Calculated properties

crystal	case	method	avg. bond length (stretching bonds) [angstrom]
α-cristobalite SiO2(101) with 4.9 single silanols per nm²	band of the Si-O stretch of O bonded to Hf and Si (mixed with the Hf-O stretch of O bonded to Hf and Si; one mode per cell) at the reacting site before the step Hf-O-H* + AlMe3 → Hf-O-AlMe2* + CH4 (earlier: HfCl4 binds at O-H and loses Cl as HCl, then H2O replaces the grafted group's Cl with OH, releasing HCl (three times)), 1.6 nm² cell	PBEsol	1.619